We ran DFT (r2SCAN) on Cu2Nb8O21 (C2/m) and found that its formation enthalpy is -2.6 eV per atom.

When DyNi2Ga (Pnma, orthorhombic) is calculated with DFT (r2SCAN), the crystal density is 9.23 g/cm^3, the energy above the convex hull of competing phases is 43 meV per atom and the DOS at the Fermi level is 0.63 per eV per atom.

When Mg2CoZn3 (R-3m, rhombohedral) is calculated with DFT (r2SCAN), the formation enthalpy is -0.1 eV per atom.

When HoFe3Ge2 (P6_3/mmc, hexagonal) is calculated with r²SCAN+DMFT at 600 K with a fixed double counting, paramagnetic, with an assumed rate for phonons, the electrical resistivity at 600 K from dynamical mean-field theory is 209 μΩ cm and the paramagnetic-state thermoelectric power at 600 K from dynamical mean-field theory is -25 μV K⁻¹.

When BaMgF4 (Cmc2_1, orthorhombic) is calculated with DFT (r2SCAN), the crystal density is 4.54 g/cm^3, the energy above the convex hull of competing phases is 4 meV per atom and the atomisation energy per atom is 5.23 eV per atom. Experiment gives BaMgF4 (Cmc21) a density of 4.539 g/cm³ (orthorhombic, 293 K, X-ray density).

We ran DFT (r2SCAN) on TiCo3Ga2 (P-3m1, trigonal) and found that its integrated solar absorptance A_sol of an optically flat surface is 49 %, its daylight transmittance at a film thickness of 200 nm is 0.00 %, its plasmonic quality factor −ε_1/ε_2 at 555 nm is 0.00 and its reflectance at 555 nm is 48 %.

When Ag2HgSnTe4 (I-4, tetragonal) (temperature: 300) is calculated with r²SCAN+rVV10 (remark: without scattering by electrons), the lattice contribution to the thermal conductivity at 300 K, maximized over direction (Boltzmann equation, r2SCAN functional) is 0.62 W/m·K, the κ_L (avg., isotopically pure, 300 K, r2SCAN-BTE) is 0.59 W/m·K, the aa component of the lattice thermal conductivity tensor at 300 K (BTE with r2SCAN force constants) is 0.62 W/m·K, the lattice contribution to the thermal conductivity along b at 300 K (Boltzmann transport, r2SCAN meta-GGA) is 0.62 W/m·K and the lattice contribution to the c-axis thermal conductivity at 300 K from Boltzmann transport theory at the r2SCAN level is 0.54 W/m·K.

When an aluminate sodalite Ca4Al6O12Te(211) slab is calculated with DFT (r2SCAN), the γ_surf is 1.4 J m⁻².

When GdCrO3 (Pnma) is calculated with r²SCAN+U, the crystal density is 7.63 g/cm^3 and the energy above the convex hull of competing phases is -76 meV per atom. Experiment gives GdCrO3 (Pnma) a density of 7.662 g/cm³ (perovskite, from unit-cell volume).

We ran G0W0 from r²SCAN on Mg5Ta3N8 (R-3m, rhombohedral) and found that its τ_e at 2 eV (G₀W₀) is 2.53 fs, its inelastic mean free path (IMFP) of 2 eV electrons from G₀W₀ is 0.7 nm, its inelastic mean free path (IMFP) of 5 eV electrons from G₀W₀ is 1.4 nm, its hot-hole lifetime at 2 eV (G0W0) is 17.5 fs and its inelastic mean free path (IMFP) of 2 eV holes from G₀W₀ is 3.9 nm.

We ran DFT (r2SCAN) on a SmPdIn(11-21) slab (P-62m, hexagonal) and found that its γ_surf is 1.1 J m⁻².

When Cu5O2(PO4)2 (P-1, triclinic) (temperature: 300, mass of: P, mass: 74.9) is calculated with Boltzmann equation in r²SCAN+U, with P's mass set to 74.9, the average frequency-normalised phonon broadening at 300 K from Boltzmann transport in r2SCAN+U with a modified mass for one element is 5.60 %, the interband tunnelling share of the lattice thermal conductivity at 300 K (Boltzmann equation, r²SCAN+U, modified mass for one element) is 30.00 %, the proportion of heat-carrying phonon scattering caused by 4-phonon interactions at 300 K (Peierls-Boltzmann equation, r2SCAN with a Hubbard U correction, one element assigned a different mass) is 24.0 % and the phonon mean free path at 50% cumulative lattice thermal conductivity at 300 K (BTE, r2SCAN+U, one element's mass changed) is 3.5 nm.